{"formula": "Al4As2O9", "sg": "P-3c1", "xc": "DFT (r2SCAN)", "net moment [μB per atom]": 0.00}